Computed values

amorphous SiO<sub>2</sub> with 4.1 F/nm², ligand transfer F* + SiCl4 → Cl* + SiFCl3, which hands Cl to a top Si atom (originally bonded to 3 O and 1 F), 1.45 nm² cell; ωB97M-V//r²SCAN+rVV10 (remark: r2SCAN+rVV10 missed its lab check on barriers; one patch of a glass that a learned potential made); ΔE‡ relative to the adsorbed state: 2.18 eV; transition state energy with respect to the separated reactants: 1.61 eV; activation energy of the reverse reaction, measured from the adsorbed products: 1.83 eV; E<sub>a</sub>,overall (largest rise from any state to a later one, incl. desorption): 2.18 eV